GGA-PBEsol gives Ga3AlSb4 (P-43m) (at 2 GPa) a min. optical phonon freq. at Γ (imag. as negative) of 42.64 cm⁻¹, a direction-averaged lattice contribution to the thermal conductivity at 300 K of 28.38 W/m·K and a κ$_l$,avg (300 K, no isotope scattering) of 29.11 W/m·K. HISS gives MgCd$_2$HgTe$_4$ (P$\bar{4}$2m) (at 4 GPa) a min. optical phonon freq. at Γ (imag. as negative) of 19.83 cm⁻¹. GGA-PBEsol predicts that AgNiGaAl (P4mm) has a min. optical phonon freq. at Γ (imag. as negative) of 72.90 cm⁻¹. r2SCAN+D3(BJ)-ATM gives Y$_2$AlN$_3$ (Immm) (+0.8% biaxial strain in the (010) plane) a min. optical phonon freq. at Γ (imag. as negative) of -290.2 cm⁻¹, a direction-averaged optical dielectric constant of 7.696 and a long-wavelength index of refraction (isotropic average) of 2.774. r2SCAN meta-GGA predicts that NiWO4 (P2/c) (+3% biaxial strain in the (100) plane, other dimensions held) (remark: not the ground state) has a min. optical phonon freq. at Γ (imag. as negative) of 79.14 cm⁻¹. GGA-PBEsol predicts that BiInS3 (P21/m) has a min. optical phonon freq. at Γ (imag. as negative) of 40.03 cm⁻¹, a direction-averaged optical dielectric constant of 10.16 and a long-wavelength index of refraction (isotropic average) of 3.187. SevenNet-0 (machine-learned potential) gives Sc$_2$PbHfO$_6$ (R3) (on the lattice of Sc2PbTiO6) a min. optical phonon freq. at Γ (imag. as negative) of 83.91 cm⁻¹. vdW-DF predicts that KMoCl$_6$ (R$\bar{3}$) has a min. optical phonon freq. at Γ (imag. as negative) of 64.97 cm⁻¹.